Task: estimate the WC result for Ti2FeIr (P4/mmm).
Answer: volume 13.6 Å³ per atom